Calculated properties

crystal & symmetry & system & method & remark & result \\
\hline
BiPtAlSe4 & Pnma & - & r2SCAN+rVV10 & - & formation energy -0.59 eV/atom \\
GaNbSbO5 & C2/c & - & r2SCAN+rVV10 & - & density 6.04 g/cm³; energy above competing phases 60 meV/atom; cohesive energy 5.57 eV/atom \\
CrVO3 & R3c & - & r2SCAN+U & - & theoretical band gap 1.54 eV \\
Fe4Co3Ni & P2/m & - & DFT (r2SCAN) & - & density 8.33 g/cm³; energy above competing phases 28 meV/atom; cohesive energy 4.85 eV/atom; states at Fermi level 0.39 per eV per atom \\
RbNdTa2O6 & P4mm & - & DFT (r2SCAN) & - & formation energy -2.97 eV/atom \\
ZnTiN2 & Pmc21 & reaction: uptake_O2 & the RPA on a reaction (on r2SCAN's orbitals, with some energies from r2SCAN) & with the correction of another form of a product & energy given off on taking up O2 by the RPA 6.42 eV per molecule \\
TbTm4OsTe4 & Cm & - & r2SCAN+rVV10 & - & density 9.07 g/cm³; energy above competing phases 35 meV/atom; states at Fermi level 0.31 per eV per atom \\
SnGeO & Cmcm & - & PET-MAD, harmonic, on a structure that the potential relaxed and DFT didn't & - & lowest optical phonon at Γ (negative if imaginary) by a learned potential -126 cm⁻¹; highest phonon at Γ without the LO shift by a learned potential 562 cm⁻¹; lowest phonon among the waves that double the cell (negative if imaginary) by a learned potential -134 cm⁻¹; most imaginary phonon (negative, or 0 if there is none) by a learned potential -134 cm⁻¹; top of the phonon spectrum by a learned potential 562 cm⁻¹ \\
Cs3Eu2Cl9 & P-3m1 & - & the free ion's multiplets & - & free f ion's effective moment at 300 K 3.1 μB \\
ordered Cs0.25K0.5Li0.25Ge0.5Si0.5 & P212121 & (0 1 0) face & DFT (r2SCAN) & - & surface energy 0.33 J/m2 \\
MnCr2VTe6 & P-31m & - & DFT (r2SCAN) & - & shear modulus 35 GPa; Young's modulus 84 GPa \\
Sr2MgAlN3 & P-1 & - & DFT (r2SCAN) & - & volume 15.3 Å³/atom \\
FeGa2Te5 & Pmn21 & - & r2SCAN+rVV10 & - & density 6.04 g/cm³; energy above competing phases 35 meV/atom; cohesive energy 3.18 eV/atom; states at Fermi level 0.13 per eV per atom \\
Li2MnGaN4 & I-4 & (101) surface, no spin & DFT (r2SCAN) & - & surface energy 1.13 J/m2 \\
RuInAs2 & Pm & - & r2SCAN+rVV10 & - & magnetic moment 0.00 μB/atom \\
VFe4Si2 & P42/mnm & - & DFT (r2SCAN) & - & largest atomic moment 2.27 μB; magnetisation 1.23 T; size of the spin polarisation at Fermi level 16 %; lead of parallel spins over the best other order 17 meV per magnetic atom \\
Y2Mg3P4 & P2/m & - & r2SCAN+rVV10 & - & volume 21.1 Å³/atom \\
AlRuO4 & P-421m & - & DFT (r2SCAN) & - & shear modulus 115 GPa; Young's modulus 298 GPa \\
TaOI2Br & C2/m & (4 0 -1) face & r2SCAN+rVV10 & - & surface energy 0.16 J/m2 \\
NbCo2 & I4/mmm & - & r2SCAN+rVV10 & - & magnetic moment 1.00 μB/atom \\
YFeC & Imma & - & DFT (r2SCAN) & - & volume 15.9 Å³/atom \\
K2ZnP & R-3m & - & DFT (r2SCAN) & - & magnetic moment 0.00 μB/atom \\
Ba2Al2Se5 & Pbca & - & DFT (r2SCAN) & - & formation energy -1.72 eV/atom \\
NdNi2SbO6 & C2/m & - & r2SCAN+U+rVV10 & 4f levels left out & theoretical band gap 1.33 eV \\
Sc2WCoOs4B2 & P4/mmm & - & DFT (r2SCAN) & - & shear strain at the peak stress 9 %; ideal shear strength of the (001) planes along a 2.1 GPa \\
Rb6NiPd2Cr6Te12 & Fmmm & - & r2SCAN+rVV10 & - & density 5.13 g/cm³; energy above competing phases 77 meV/atom; cohesive energy 3.28 eV/atom \\
TaNb2C3 & R3m & - & DFT (r2SCAN) & - & shear modulus 214 GPa; Young's modulus 525 GPa \\
Tl2CuF6 & I-4m2 & - & hybrid DFT (HSE06) & - & formation energy -1.83 eV/atom \\
In2IrO5 & P-1 & - & DFT (r2SCAN) & - & density 8.31 g/cm³; energy above competing phases 177 meV/atom; cohesive energy 4.60 eV/atom \\
CrFeB2 & Pmc21 & (101) surface & DFT (PBEsol) & - & surface energy 3.47 J/m2 \\
Sc4B3Bi & P3 & - & DFT (r2SCAN) & the magnetic order is undecided & magnetic moment 0.33 μB/atom \\
Y2MoN4 & P21 & - & DFT (r2SCAN) & - & theoretical band gap 1.99 eV \\